DFT results

- copper interstitial in amorphous Ta2O5, mean of per-cell minimum-energy sites: DD-PBE0 on r²SCAN geometries (remark: not checked against measurements; a learned potential made the glass) double donor level (2+/+) above E_v 2.96 eV
- clean Rh(111) surface, surface Rh atom (bonded to 9 Rh, and to Cl of the adsorbate; 0.1 Å above the adsorbate-free surface's top heavy atom; one of 5 alike) beside reacted BCl3 (split into BCl2 (on Rh) and Cl (on Rh)), surface concentration Γ = 1.01 nm⁻²: r²SCAN on r²SCAN+rVV10 geometries (remark: other products may be lower) Bader atomic charge q(Rh) in the electronic ground state 0.08 e, Q_Bader of Rh (final state, incl. core-hole charge) -0.05 e
- am-Ga2O3, Ga atom (neighbours O at 1.87, 1.89, 1.91, 1.95 and 1.96 Å; nearest metal Ga at 2.89 Å; 2.53 Å from the defect) at interstitial H (charge 0; as unbonded H; nearest metals Ga at 2.4 Å, Ga at 2.4 Å, Ga at 2.5 Å, Ga at 2.7 Å and Ga at 3.0 Å): r²SCAN (remark: a learned potential made the glass; this method's Ga and In couplings were 30 to 70% too small in two measured radicals; the isotropic part lacks core polarization; this form is never the stable one in HSE06) isotropic average Tr(A)/3 of the ⁶⁹Ga hyperfine tensor -35.3 MHz, smallest-magnitude ⁶⁹Ga A-tensor principal value -34.7 MHz, ⁶⁹Ga hyperfine principal value (intermediate in magnitude) -35.1 MHz, principal value of A(⁶⁹Ga) with the largest magnitude -36.2 MHz
- an adatom of B on free-standing monolayer 2H-MoS2: HSE (remark: the same atoms are lower as another defect; not checked against measurements) E_f (q = 0) vs. α-B 3.48 eV
- monoclinic zirconia, Sn substituting for Zr (SnZr), charge state q = 0: HSE distance between Sn and its nearest O neighbour 2.03 angstrom, spring constant for stretching between tin and the closest oxygen atom 8.5 eV/Å², d(Sn–O) for the 2nd closest O atom 2.06 angstrom, radial Sn–O force constant k_r (2nd closest neighbouring O atom) 7.2 eV/Å², interatomic distance r(Sn–O) to the 3rd closest O atom 2.10 angstrom, Sn–O stretching force constant for the 3rd nearest O atom 5.2 eV/Å²
- pseudomorphic V on Fe(110): r²SCAN+rVV10 misfit strain ε_m of the film, referenced to its own bcc (110) (tensile positive) -4.0 %
- clean NiSi(010) (Pnma setting, b the shortest axis), Co atom (bonded to 3 C and N, and to Si and Ni of the surface) of intact adsorbed Co(CO)3(NO), surface concentration Γ = 0.89 nm⁻²: PBEsol ΔSCF on r²SCAN+rVV10 geometries (remark: not checked against measurements; the thin slab distorts; the surface is metastable, as it has a lower form; partly dissociated, with a bond stretched by over 18%; a bond of the surface opens; less sure for a transition metal in a compound) work-function-corrected Co 2p3/2 binding-energy shift (φ of the adsorbate-free surface added) relative to Co coordinated by N and 3 C in the free Co(CO)3(NO) molecule -3.24 eV
- cubic scandium trialuminide (Pm-3m, cubic), interstitial S atom (S_{i}), lowest-energy site, S coordinated by 5 Al, host Al pushed off lattice sites: r²SCAN smallest ħω of the three localized S modes in a rigid host lattice 16 meV, energy quantum of the second-highest of the three localised sulfur vibrations with the host held fixed 16 meV, ħω_max of the three S modes (fixed host) 45 meV
- hydrogenated amorphous silicon carbon nitride (SiCN:H) with 21 at.% H (model composition Si46N32C26H28), reaction Si-H + H2O → Si-OH + H2 of one molecule with one Si-H bond, one representative site: d(Si–H) = 1.49 Å, attacked Si neighbors 1 H + 1 N + 2 C, leaving H neighbors 1 Si: r²SCAN+rVV10 (remark: the glass is a bond-switching model; this glass's gap and easiest reactions may be those of defects) ΔZPE‡ relative to the separated gas molecule and glass host -0.03 eV
- AlN, layered hexagonal, buckling suppressed by constraint, cation-site dopants Mg (16.7%) and Ta (8.33%), Al36Mg8Ta4N48 SQS supercell, one configuration, coherent with wurtzite (0001) at -2% biaxial strain: DFT-LDA (remark: not checked against measurements) ΔE vs. wurtzite film 444.2 meV per formula unit
- silanol-terminated SiO2 (α-cristobalite, (101) face) with 4.9 single ≡Si–OH sites per nm², O atom (in C2H7O3Si; bonded to C and Si; one of 2 alike) of the adsorbed product of the step O-Si(nPr)(OMe)2* + H2O → O-Si(OH)(OMe)2* + C3H8 (earlier: Si(nPr)(OMe)3 binds at O-H and loses OMe as MeOH), surface concentration Γ = 0.61 nm⁻²: HSE06 ΔSCF on r²SCAN+rVV10 geometries (remark: its lab check passed, but had no case like this; the product may have lower forms) binding energy E_b of the oxygen 1s level with respect to the vacuum level of the surface without adsorbates (calibrated to one measured line) 538.20 eV, oxygen 1s core-electron binding energy shift (ΔCEBE) from the same level in the substrate 0.25 eV
- Sc2Ni (Fd-3m), r2SCAN structure: HSE Fermi velocity averaged over the Fermi surface 1.93 ×10⁵ m/s
- Mo (Im-3m), B trapped at a vacancy, B next to 13 Mo: r²SCAN B Bader charge -0.76 e, boron atomic volume V from Bader partitioning 12.3 Å3
- antipolar Pbca-HfO2 with 3.12% of the host cations replaced by carbon, fully relaxed Hf31CO64 supercell, one special quasi-random structure: HSE06 on r²SCAN+rVV10 geometries (remark: not checked against measurements) energy relative to the polar orthorhombic Pca2_1 phase -9.8 meV per formula unit
- tetragonal (P42/nmc) Hf0.5Zr0.5O2:La with La at a cation-site fraction of 6.25% and compensating V_O at an O-site fraction of 1.56%, epitaxially strained to the (001) plane of the polar phase at -3% biaxial strain, in its own lowest-energy orientation, single Hf15Zr15La2O63 SQS: GGA-PBEsol (remark: not checked against measurements; the tetragonal cell is distorted, and is tetragonal only on average) average high-frequency dielectric constant ε_∞ 5.31
- the gas-phase dissociative electron attachment e⁻ + Ti(NH2)2 → Ti(NH2) + NH2⁻: B2GP-PLYP-D3(BJ)//ωB97X-D3(BJ) (remark: not checked against measurements) 0 K thermochemical limit for the reaction 3.42 eV